C4H14CuK2N6O8 (space group No. 14); DFT-HSE06; largest sphere-integrated Cu moment magnitude 0.71 Bohr magnetons
CuNiCr2O8 (space group No. 12); DFT-HSE06; largest sphere-integrated Ni moment magnitude 1.68 Bohr magnetons; largest sphere-integrated Cu moment magnitude 0.76 Bohr magnetons